First-principles data

crystal, space group, system, functional, remark, result
Ni2Co3Si10, "C2/m, no. 12", "Al_Co (site 2 of 2), on 1 of 6 sublattice sites", DFT (LDA), -, density of states within about 0.4 eV of the Fermi energy 0.270 states/eV per atom
Co2NiS4, "I41/amd, no. 141", "Pt_Ni, on 1 of 4 sublattice sites", DFT (PBEsol), -, density of states within about 0.4 eV of the Fermi energy 0.512 states/eV per atom
RuCoPd2Si8, P2/m, "neutral Si vacancy (next to 2 Co, 1 Pd, 1 Ru and 6 Si), 24-atom cell", DFT (r2SCAN), -, density of states within about 0.4 eV of the Fermi energy 0.369 states/eV per atom
AlV2C MAX phase, "P63/mmc, no. 194", "C_Al×, 32-site supercell", DFT (PBEsol), -, density of states within about 0.4 eV of the Fermi energy 0.582 states/eV per atom
β-AlLi, "Fd-3m, no. 227", "Zn_Al, with 6.25% zinc", DFT (PBEsol), doubtful, density of states within about 0.4 eV of the Fermi energy 0.141 states/eV per atom
Co6WTa, "P-6m2, no. 187", -, DFT (PBEsol), -, density of states within about 0.4 eV of the Fermi energy 0.927 states/eV per atom
W2NbTaSe8, "Pmm2, no. 25", -, DFT (LDA), -, density of states within about 0.4 eV of the Fermi energy 0.363 states/eV per atom
TiHf4C5, "C2/m, no. 12", "Mn_Hf (site 2 of 2), on 1 of 12 sublattice sites", vdW-DF2, -, density of states within about 0.4 eV of the Fermi energy 0.172 states/eV per atom; degree of spin polarisation around EF 4.19 %; total spin magnetic moment of the cell 2.599 Bohr magnetons; maximum local spin moment 2.631 Bohr magnetons
NbW2ReS8, Pmm2, "Ta substituting for W (site 2 of 2), 1 in 4", r2SCAN+D3(BJ), -, density of states within about 0.4 eV of the Fermi energy 0.352 states/eV per atom
oP10-FeB4, -, "Co_Fe, on 1 of 8 sublattice sites", DFT (PBE), -, density of states within about 0.4 eV of the Fermi energy 0.360 states/eV per atom
Ru6NbTa, "C2/m, no. 12", "v_Ta×, 32-site supercell", DFT (LDA), -, density of states within about 0.4 eV of the Fermi energy 1.099 states/eV per atom
Ru2NbTi, "P4/mmm, no. 123", "Ru_Ti×, 32-site supercell", DFT (PBE), -, density of states within about 0.4 eV of the Fermi energy 0.871 states/eV per atom
TiAgSc2N4, "P-6m2, no. 187", "v_Ti×, 32-site supercell", DFT (PBEsol), -, density of states within about 0.4 eV of the Fermi energy 0.311 states/eV per atom
Ag5SnPbO6, P312, "neutral Pb interstitial, 26-atom cell", DFT (r2SCAN), -, density of states within about 0.4 eV of the Fermi energy 0.117 states/eV per atom
Rb2SbCl6, "Fm-3m, no. 225", -, DFT (LDA), -, density of states within about 0.4 eV of the Fermi energy 0.254 states/eV per atom
AlTi3N4, "P-43m, no. 215", "Ti_Al×, 32-site supercell", DFT (LDA), -, density of states within about 0.4 eV of the Fermi energy 0.499 states/eV per atom